| crystal | symmetry | system | functional | result |
|---|---|---|---|---|
| Bi3 O9 Ru1 Sc2 | P-3m1 | on the lattice of Bi3RuFe2O9 | PBEsol | density of states within about 0.4 eV of the Fermi level 0.336 states/eV per atom; spin polarisation near the Fermi level -27.35 %; largest spin moment on one atom 0.546 μB |
| Mo1 Nb6 Pd1 | Cmmm | - | rev-vdW-DF2 | density of states within about 0.4 eV of the Fermi level 0.854 states/eV per atom |
| Al2 Ga1 In5 Sb8 | Cm | - | TPSS | density of states within about 0.4 eV of the Fermi level 0.371 states/eV per atom |
| Au7 Ni1 Pd1 | P-31m | - | r2SCAN | density of states within about 0.4 eV of the Fermi level 0.533 states/eV per atom |
| Ca2 In1 | Pnma | +2% biaxial strain in the (001) plane, other dimensions held | PBEsol | density of states within about 0.4 eV of the Fermi level 0.806 states/eV per atom; energy relative to the unstrained cell 4.365 meV/atom; mean in-plane stress, positive in tension 1.335 GPa |
| C8 Mo1 Nb4 Si3 | P3m1 | - | SOGGA | density of states within about 0.4 eV of the Fermi level 0.461 states/eV per atom |
| Re2Sn3Te10 | P-3m1 | - | LDA | density of states within about 0.4 eV of the Fermi level 0.782 states/eV per atom |
| In3 La4 | R-3 | - | LDA | density of states within about 0.4 eV of the Fermi level 1.027 states/eV per atom |